Computed values

1. 4H-SiC in P63mc, B on Si's site next to S on C's site, in its lowest form at each charge: r²SCAN (remark: not checked against measurements) lowest principal value of the force dipole tensor at defect charge q = 0 (positive when it dilates the crystal) 3.0 eV, intermediate eigenvalue of the elastic dipole tensor in charge state 0 (positive for lattice expansion) 4.2 eV, elastic dipole tensor, max. principal value (q = 0, > 0 for expansion) 6.8 eV
2. α-alumina, Hf–Zn defect pair (Hf_Al–Zn_Al), in its lowest form at each charge: HSE06 (remark: the supercell may bias an open shell's anisotropy; not checked against measurements) lowest principal value of the force dipole tensor at defect charge q = -1, Fermi level at the top of the valence band (positive when it dilates the crystal) 20.0 eV, intermediate principal value of the elastic dipole tensor (positive = expansive) for charge state -1, Fermi level at the VBM 30.2 eV, largest principal value of the elastic dipole tensor in charge state -1 with the Fermi level at the VBM (positive for lattice expansion) 35.2 eV
3. hexagonal gallium nitride, Os atom occupying a Ga lattice site, in its lowest form at each charge: HSEsol (remark: not checked against measurements) lowest principal value of the force dipole tensor at defect charge q = 0 (positive when it dilates the crystal) 1.2 eV, intermediate eigenvalue of the elastic dipole tensor in charge state 0 (positive for lattice expansion) 3.8 eV, elastic dipole tensor, max. principal value (q = 0, > 0 for expansion) 9.3 eV